First-principles data

PET-OMat-S+D3(BJ) (machine-learned potential) run on triclinic AuAsS4 [P-1] finished: E_form = -0.01 eV/atom
LDA run on cubic ScTiIrCo [F-43m], neutral antisite scandium on the iridium sublattice (ScIr), 32-atom supercell, referenced to the pure elements (remark: doubtful) finished: E_form = 2.80 eV
PBEsol run on MgZn3SeTe3 [Pmm2], neutral Mg interstitial, 32-atom cell, from the pure elements finished: E_form = 0.97 eV
PET-OMat-S (machine-learned potential) run on monoclinic Hf2CoNi6 [C2/m] finished: GH = 81.15 GPa, Hill-averaged Young's modulus = 212.9 GPa, Poisson's ratio from the Hill-averaged bulk and shear moduli = 0.312, vL (polycrystal) = 5.145 km/s, polycrystalline transverse sound velocity = 2.690 km/s, θD^el = 384.6 K
rev-vdW-DF2 run on monoclinic TeS2 [C2] (remark: doubtful: it relaxed to a cell whose proportions differ from the given one's by over 8%) finished: conduction-band effective mass = 0.59 mₑ
LDA run on D03 Fe3Al, beryllium substituting for iron (BeFe) (next to 4 Al and 4 Fe), 1/24 substitution (remark: doubtful: it includes the strain energy of another functional's geometry) finished: substitution energy = 0.09 eV
PBEsol run on Ti2TaNbC4 [P4mm], Sc substituting for Ti (site 1 of 2), 1 in 8 finished: electronic density of states near the Fermi level (within about 0.4 eV) = 0.273 states/eV per atom
HSE06 run on orthorhombic K2NaFeO3 [Cmme] finished: computed maximum bandgap in the neighbourhood of the Fermi energy = 3.884 eV, computed E_LUMO − E_HOMO = 3.884 eV, maximum local spin moment = 3.846 Bohr magnetons